GGA-PBEsol predicts that the band of the Si-O stretch of OH bonded to Si (mixed with the bend of OH bonded to Si; motion of the slab's own bonds; one mode per cell) at the reacting site before the step Hf-O-H* + Hf(NMe2)4 → Hf-O-Hf(NMe2)3* + HNMe2 (earlier: HfCl4 binds at O-H and loses Cl as HCl, then H2O replaces the grafted group's Cl with OH, releasing HCl (three times)) on α-cristobalite SiO2(101) with 4.9 single silanols per nm² (1.6 nm² cell) has a mean length of the bonds involved in the stretch of 1.621 Å.
rev-vdW-DF2 gives the band of the Si-H stretch of SiH3 bonded to Si (the lower in wavenumber of 2 such; 2 modes per cell) at the reacting site after the step SiH3CH3(g) → SiH3* + CH3* (at two bonded surface atoms (bare Si and bare Si)) on otherwise H-terminated Si(110) (1.3 nm² cell) (remark: the product may have lower forms) a mean length of the bonds involved in the stretch of 1.499 Å.
GGA-PBEsol predicts that the band of the N-H stretch of NH bonded to two Si (one mode per cell) at the reacting site before the step N-HfCl(NH2)2* + NH3 → N-Hf(NH2)3* + HCl (earlier: HfCl4 binds at N-H and loses Cl as HCl, then NH3 replaces the grafted group's Cl with NH2, releasing HCl (twice)) on (0001) face of beta-Si₃N₄ carrying 6.0 NH₂ sites and 6.0 NH sites per nm² (1.5 nm² cell) has a mean length of the bonds involved in the stretch of 1.031 Å.
HSE06-D3(BJ) gives the band of the antisymmetric N-C stretch of CH3 bonded to N (mixed with the rock of CH3 bonded to N; the 2nd highest in wavenumber of 3 such; one mode per cell) at the reacting site after the step Hf(NMe2)4 → Hf(NMe2)3* + NMe2* on bare AlN(10-10) (0.9 nm² cell) (remark: the product may have lower forms) a mean length of the bonds involved in the stretch of 1.458 Å.
GGA-PBEsol predicts that the band of the O-C stretch of CH3 bonded to O (one mode per cell) at the reacting site before the step OMe* → O* + CH3* (earlier: OMe is adsorbed alone) on Ru(0001) (clean) (1.0 nm² cell) has a mean length of the bonds involved in the stretch of 1.430 Å.
r²SCAN+rVV10 gives the band of the S-H stretch of SH bonded to Hf and Zn (2 modes per cell) at the reacting site after the step S-H* + HfCl4 → S-HfCl3* + HCl on cubic (zinc-blende) ZnS(110) with H₂S adsorbed two-thirds molecularly and one-third dissociatively as SH and H, at one molecule per surface Zn site (1.2 nm² cell) (remark: the product may have lower forms) a mean length of the bonds involved in the stretch of 1.342 Å and a longitudinal Cartesian force constant between the bonded atoms of 25.2 eV/Å².
GGA-PBEsol predicts that the band of the symmetric N-C stretch of CH3 bonded to N (mixed with the Si-O stretch of O bonded to two Hf and Si; the higher in wavenumber of 2 such; one mode per cell) at the reacting site after the step SiMe2(NMe2)2 → SiMe2(NMe2)* + NMe2* on adsorbate-free monoclinic HfO₂(1̄11) (1.3 nm² cell) (remark: the product may have lower forms) has a mean length of the bonds involved in the stretch of 1.445 Å.
rev-vdW-DF2 predicts that the band of the Zn-C stretch of CH2 bonded to C and Zn (one mode per cell) at the reacting site after the step ZnEt2 → ZnEt* + Et* on Ir(111) (clean) (1.0 nm² cell) (remark: the product may have lower forms) has a mean length of the bonds involved in the stretch of 1.969 Å.
r²SCAN+rVV10 predicts that the band of the O-H stretch of weakly hydrogen-bonded OH bonded to Ga (one mode per cell) at the reacting site before the step O-H* + TiCl4 → O-TiCl3* + HCl on a-InGaZnO₄ with 6.9 surface OH sites per nm² (1.2 nm² cell) (remark: one small patch, and a learned potential made the glass) has a mean length of the bonds involved in the stretch of 0.969 Å, a longitudinal Cartesian force constant between the bonded atoms of 47.1 eV/Å² and a H-bond length d(H···O) of 2.21 Å.